Simulation summary

solid Ca(C11H21N2)2 (C11H21N2 has SMILES CC(=CC(C)=NC(C)C)[N-]C(C)C) (molecular crystal, space group C2/c, 6 formula units per primitive cell) was studied in rev-vdW-DF2, where its ⟨Ca–N⟩ equals 2.362 angstrom, its smallest intermolecular H–H separation equals 2.15 angstrom, its smallest intermolecular C–H separation equals 2.72 angstrom and its smallest intermolecular C–C separation equals 3.52 angstrom.